Computed values

WSTe in P-6m2, V_Te (q = 0), pure-element reservoirs, 24-atom supercell; LDA (remark: doubtful: it includes the strain energy of another functional's geometry); energy of formation: 2.0 eV
MoNbB4 in P6/mmm, Mo_Nb (q = 0), pure-element reservoirs, 24-atom supercell; PBEsol; energy of formation: 1.3 eV
zinc telluride in I-4m2, V_Te (q = 0), +1.5% biaxial (001) strain, 32-atom supercell, Zn-rich conditions; PBEsol; energy of formation: 2.4 eV
InSbTe3, V_Te (q = 0) (next to 3 In and 3 Sb) in a sheet, pure-element reservoirs, 20-atom supercell; PBE (remark: doubtful: it includes the strain energy of another functional's geometry); energy of formation: 1.4 eV
palladium(II) selenide in P-3m1, V_Pd (q = 0), 36-atom simulation cell, Se-rich chemical potentials; PBEsol; energy of formation: -0.2 eV
ZrTiSi2 in P21/m, neutral Ti vacancy, 32-atom cell, from the pure elements; LDA (remark: doubtful: it includes the strain energy of another functional's geometry); energy of formation: 3.6 eV
W3NbS8 in Pmm2, Li_i (q = 0), pure-element reservoirs, 24-atom supercell; PBE+D3(BJ); energy of formation: -2.0 eV
SnSi7C8 in Pm, C_Si (q = 0) (site 5 of 7), pure-element reservoirs, 32-atom supercell; PBE+D3(BJ) (remark: doubtful: it includes the strain energy of another functional's geometry); energy of formation: 4.5 eV
Sn2KCl5 in Fmmm, V_Cl (q = 0) (4-fold site), pure-element reservoirs, 32-atom supercell; PET-OMat-S (machine-learned potential) (remark: doubtful); energy of formation: 2.9 eV
Si5C2Ge3 in Cm, V_Ge (q = 0) (site 2 of 3), pure-element reservoirs, 30-atom supercell; PBEsol; energy of formation: 1.5 eV
CdSiN2 in R3m, Si_i (q = 0), pure-element reservoirs, 28-atom supercell; PBE+D3 (remark: doubtful: it includes the strain energy of another functional's geometry); energy of formation: -0.5 eV
Mo2WNbS8 in P3m1, V_Mo (q = 0) (site 2 of 2), pure-element reservoirs, 36-atom supercell; LDA (remark: doubtful: it includes the strain energy of another functional's geometry); energy of formation: 7.1 eV
GeSi2N4 in Cc, V_Ge (q = 0), pure-element reservoirs, 28-atom supercell; PBE+D3(BJ) (remark: doubtful: it includes the strain energy of another functional's geometry); energy of formation: 7.7 eV
ZnK4P2 in R-3m, V_Zn (q = 0), pure-element reservoirs, 28-atom supercell; r2SCAN; energy of formation: 2.1 eV
Ga3AsSb2 in Imm2, neutral As vacancy, 30-atom cell, from the pure elements; PET-OMAD-S (machine-learned potential); energy of formation: 2.7 eV
Li3Sb in Fm-3m, neutral Sb vacancy, 32-atom cell, Sb-rich; PBEsol+D3(BJ) (remark: doubtful: it includes the strain energy of another functional's geometry); energy of formation: 3.9 eV